At the DFT (LDA) level, MnSe2 (Pa-3) shows a density of states N(E) averaged over approximately E_F ± 0.4 eV of 0.831 states/eV per atom, a degree of spin polarisation around E_F of -85.43 % and a largest local spin magnetic moment μ_spin of 1.086 μB. Measurements on MnSe2 (pyrite, Pa-3) find an ordered moment of 5 μB (for Mn).
According to DFT-PBE, Co2Si5P7 (P21) has an atomic volume of 16 Å^3/atom.
At the PET-OMAD-S (machine-learned potential) level, Cd2SeTe (P-4m2) shows an atomic volume of 31 Å^3/atom.
According to DFT (LDA), TaNbCN (Cm) (under uniaxial strain of -3.6% in the [010] direction) has a computed energy gap of 0.0 eV.
At the PET-OMat-S (machine-learned potential) level, WTiIr2Co4 (Amm2) shows an atomic volume of 13 Å^3/atom.
According to DFT-PBE, Sn4SSeTe2 (P2/m) has a mean distance d_avg of the 6 nearest atoms from the Sn site of 3.089 Å.
At the DFT-PBE level, Hf2S (P63/mmc) ((0001)-plane biaxial strain: -0.8%) shows an atomic volume of 19 Å^3/atom.
According to DFT-PBE, Co2Fe (I4/mmm) has a net magnetic moment μ of 1.9 μ_B/atom.
According to PBE+D3(BJ), HfSiTe (P4/nmm) has a computed energy gap of 0.0 eV.
According to AM05, ScH2F (P4/mmm) has a m_h* (harmonic average over directions) of 0.643 m_e, a shear modulus (VRH average) of 20.63 GPa, a Young's modulus (Voigt–Reuss–Hill average) of 55.10 GPa, an elastic modulus C11 of 113.9 GPa and an elastic modulus C12 of 4.93 GPa.
At the PET-OMAD-S (machine-learned potential) level, CdHgZr2S6 (R32) shows an atomic volume of 22 Å^3/atom.
At the DFT-PBE level, IrNi2Si6 (P-3m1) shows a crystal density of 6.199 g cm⁻³, a nearest-neighbor distance averaged over all atoms of 2.370 Å, a lattice constant a of 3.915 Å, a lattice constant c of 9.650 Å and a mean distance d_avg of the 8 nearest atoms from the Ir site of 2.449 Å.
According to DFT-PBEsol, InAlP2 (P-4m2) (under uniaxial strain of -1% in the [001] direction) has a lattice constant a of 4.022 Å, a lattice constant c of 5.608 Å, a crystal density of 3.729 g cm⁻³, a nearest-neighbor distance averaged over all atoms of 2.418 Å, a shortest Al–X distance (X in the first shell) of 2.383 Å and a longest Al–neighbour distance in the first coordination sphere of 2.383 Å.
According to DFT-PBE, Y3LuO6 (R3) ((0001)-plane biaxial strain: +3.6%) (remark: doubtful) has a strain energy of 33.20 meV per atom.
According to DFT-PBEsol, a freestanding sheet of InGaS2 (with the lattice vectors of InGaSe2) (remark: doubtful) has an EA of 5.0 eV.
According to DFT-PBE, Al7InN4P4 (Cm) ((010)-plane biaxial strain: +3%) has a strain energy of 20.42 meV per atom and an average in-plane normal stress (+ tensile, − compressive) of 6.841 GPa.
According to DFT (LDA), MgZn2S3 (P3m1) (+3% biaxial strain in the (0001) plane) has a lattice constant a of 3.914 Å, a lattice constant c of 9.180 Å, a crystal density of 3.426 g cm⁻³, a nearest-neighbor distance averaged over all atoms of 2.325 Å, a shortest Zn–X distance (X in the first shell) of 2.296 Å and a longest Zn–neighbour distance in the first coordination sphere of 2.359 Å.
According to DFT-PBE, BaSrHf2O6 (P4/mmm) (remark: doubtful) has a m_h* (harmonic average over directions) of 1.248 m_e.
According to PBE+D3(BJ), alpha-SnO (P4/nmm) ((001)-plane biaxial strain: +2.4%) has a strain perpendicular to the (001) plane of -1.765 %.
At the DFT-PBE level, IrV3O6 (R3m) (-3% biaxial strain in the (0001) plane) shows a computed energy gap of 0.0 eV.
According to DFT-PBEsol, FePt2Ni (Pmmm) (under uniaxial strain of -1.2% in the [001] direction) has a density of states N(E) averaged over approximately E_F ± 0.2 eV of 1.088 states/eV per atom, a mean magnitude of the group velocity on the Fermi surface of 3.126 10⁵ m/s, a degree of spin polarisation around E_F of -27.33 %, a largest local spin magnetic moment μ_spin of 2.916 μB, a strain energy of 1.915 meV per atom and a σ (uniaxial, tension positive) of -3.874 GPa.
According to DFT-PBE, AgNi3InBi (P-6m2) has an atomic volume of 17 Å^3/atom.
According to DFT (LDA), Ga3AlB2N6 (Cm) (at 2.5 GPa) has a computed direct gap E_g,dir of 1.728 eV.
According to MS2, HfTiN2 (P-6m2) (remark: doubtful: it includes the strain energy of another functional's geometry) has a formation energy from the elements of -1.7 eV per atom.
At the DFT (r2SCAN) level, AlInGa4P4As2 (Cm) ((100)-plane biaxial strain: +1%) (remark: doubtful) shows a CBM effective mass of 0.23 m_e.
According to DFT-PBEsol, Sc2Sn2O7 (Fd-3m) (under an applied pressure of 3 GPa) has a lattice constant a of 10.03 Å, a crystal density of 5.782 g cm⁻³, a nearest-neighbor distance averaged over all atoms of 2.066 Å, a shortest O–X distance (X in the first shell) of 2.026 Å, a longest O–neighbour distance in the first coordination sphere of 2.172 Å and a dilatation ΔV/V of -1.542 %.
At the CHGNet 0.3.0 (machine-learned potential) level, CdInTeSe (P4/mmm) (under uniaxial strain of +1.5% in the [110] direction) shows an atomic volume of 28 Å^3/atom.
At the MACE-MPA-0 (machine-learned potential) level, C49 TiSi2 (under uniaxial strain of +1% in the [010] direction) shows a strain energy of 0.859 meV per atom and a σ (uniaxial, tension positive) of 1.901 GPa.
At the PBE+D3(BJ) level, CdCl2-type NiCl2 (R-3m) (-2% biaxial strain in the (0001) plane) shows a lowest zone-center optical phonon frequency (negative if imaginary) of 170.8 cm-1.
According to DFT-PBE, ScInN2 (P-3m1) has a CBM effective mass of 0.40 m_e.
At the DFT-PBE level, Ru2Pd2Si3Ge (Pm) shows a crystal density of 8.159 g cm⁻³, a nearest-neighbor distance averaged over all atoms of 2.437 Å, a lattice constant a of 5.664 Å, a b-axis lattice constant of 3.151 Å, a lattice constant c of 6.520 Å and a conventional unit-cell parameter β of 90.01 degrees.
According to SevenNet-0 (machine-learned potential), Na2LiSbO4 (P-6m2) has a formation energy from the elements of -1.4 eV per atom.